## MoPd12Sn3 (P4/mmm, tetragonal), point defect V_Sn (q = 0) (site 2 of 2), calculated in a cell of 32 atoms
r2SCAN results
mean outward displacement of first-shell atoms from the defect site: -0.025 Å
greatest distance moved by any host atom: 0.142 Å

## Hf2ZnC (P63/mmc, hexagonal), point defect P_C, sublattice concentration 1/8
vdW-DF-cx results
remark: doubtful: it includes the strain energy of another functional's geometry
substitution energy E_sub: 0.7 eV

## Hf4GaC2Se (P-6m2, hexagonal), point defect V_Hf (q = 0) (site 1 of 2), calculated in a cell of 32 atoms
r2SCAN results
mean outward displacement of first-shell atoms from the defect site: 0.123 Å
greatest distance moved by any host atom: 0.195 Å

## Ba5NbN4F2 (Amm2, orthorhombic), point defect P_N (4-fold site), sublattice concentration 1/16
PBEsol results
density of states within about 0.4 eV of the Fermi energy: 0.280 states/eV per atom

## SrSO3(010) surface (P21/m, monoclinic), d_slab = 10.5 Å
r2SCAN+D4 results
calculated minimum direct band gap: 4.536 eV

## Mo2Zn(10-10) surface (P-3m1, trigonal), d_slab = 15.3 Å
HSE06 results
remark: doubtful: it includes the strain energy of another functional's geometry
surface energy γ: 3.4 J/m²

## InAl3PAs3(11-20) surface (R3m, rhombohedral), d_slab = 4.1 Å
LDA results
calculated electronic band gap: 2.0 eV

## Cu4MnSe4 (I-42m, tetragonal)
PBEsol results
density of states within about 0.4 eV of the Fermi energy: 0.403 states/eV per atom
spin polarisation of the electronic states near the Fermi level: 67.54 %
largest single-site spin moment (m_max): 3.224 μB